Simulation summary

| Compound | Symmetry | System | Method | Computed bandgap energy [eV] |
|---|---|---|---|---|
| HfV$_{6}$Sn$_{6}$(10$\bar{1}$1) surface | #191 | 12.4 Å thick | HSE06 | 0.00 |
| Ti$_{2}$TaC$_{2}$N(10$\bar{1}$0) surface | #164 | 5.3 Å thick | PBEsol | 0.00 |